First-principles data

a-SiO₂ (4.1 OH/nm²), band of the symmetric C-H stretch of CH2 bonded to C and Si (one mode per cell) at the reacting site after the step O-H* + Si(nPr)(OMe)3 → O-Si(nPr)(OMe)2* + MeOH, 1.5 nm² cell | PBEsol (remark: one small patch, and a learned potential made the glass; the product may have lower forms) | mean bond distance of the stretching bonds: 1.109 Å
otherwise H-passivated (110) surface of Si, band of the Si-H stretch of SiH2 bonded to Cl and Ge (2 modes per cell) at the reacting site before the step SiH2Cl* → SiH* + HCl(g) (at two bonded surface atoms (Ge-SiH2Cl and Ge-H)), 1.3 nm² cell | PBEsol | mean bond distance of the stretching bonds: 1.497 Å